MoNi4 (space group I4/m), (101) surface, 8.9 Å film / HSE06 / density of states within about 0.2 eV of the Fermi level 0.555 states/eV per atom
Pd3Se2 (space group R32), (0001) surface, 7.8 Å film / HSE06 / density of states within about 0.2 eV of the Fermi level 0.729 states/eV per atom
Au<sub>4</sub>InSn<sub>2</sub> (space group Pbam), (010) surface plane, 10.4 Å film / r²SCAN+SOC / density of states within about 0.2 eV of the Fermi level 0.339 states/eV per atom
SrNi<sub>2</sub>Si (space group Pmmn), (100) surface plane, 6.0 Å film / r²SCAN / density of states within about 0.2 eV of the Fermi level 0.609 states/eV per atom
Co<sub>2</sub>AsTe<sub>2</sub> (space group P6<sub>3</sub>/mmc), nanosheet, 2 layers / rVV10 / density of states within about 0.2 eV of the Fermi level 0.569 states/eV per atom
Rh<sub>2</sub>Sn<sub>3</sub> (space group P6<sub>3</sub>/mmc), (11-20) surface plane, 6.3 Å film / HSE12s / density of states within about 0.2 eV of the Fermi level 0.491 states/eV per atom
IrSn2 (space group Fm-3m) / HSEsol / density of states within about 0.2 eV of the Fermi level 0.353 states/eV per atom / mean Fermi velocity 9.194 10⁵ m/s
Sc<sub>4</sub>Zn (space group I4/mmm) / r²SCAN / density of states within about 0.2 eV of the Fermi level 1.263 states/eV per atom
LaCo2 (space group P6/mmm) / r²SCAN / density of states within about 0.2 eV of the Fermi level 0.619 states/eV per atom / mean Fermi velocity 4.053 10⁵ m/s / spin polarisation near the Fermi level -5.95 % / largest spin moment on one atom 1.605 μB
Be<sub>2</sub>Zr (space group P6/mmm), (11-20) surface plane, 9.5 Å film / r²SCAN / density of states within about 0.2 eV of the Fermi level 0.916 states/eV per atom
TiPtAu (space group P4/nmm), (101) surface, 9.3 Å film / HSE06 / density of states within about 0.2 eV of the Fermi level 0.417 states/eV per atom
ScRhCuSi2 (space group I-4m2), (100) surface, 7.7 Å film / PBEsol / density of states within about 0.2 eV of the Fermi level 0.594 states/eV per atom
Sn<sub>2</sub>AsTe (space group R-3m), (11-20) surface plane, 8.4 Å film / WC / density of states within about 0.2 eV of the Fermi level 0.348 states/eV per atom
Nb<sub>5</sub>Mo (space group Cmmm), (010) surface plane, 20.5 Å film / r²SCAN / density of states within about 0.2 eV of the Fermi level 1.090 states/eV per atom
Heusler GdPd<sub>2</sub>In / PBEsol / density of states within about 0.2 eV of the Fermi level 0.564 states/eV per atom / mean Fermi velocity 6.103 10⁵ m/s / spin polarisation near the Fermi level -2.00 % / largest spin moment on one atom 6.997 μB
Ni2TeSe3 (space group R-3m), sheet, 1 layer / optPBE-vdW (remark: doubtful) / density of states within about 0.2 eV of the Fermi level 0.570 states/eV per atom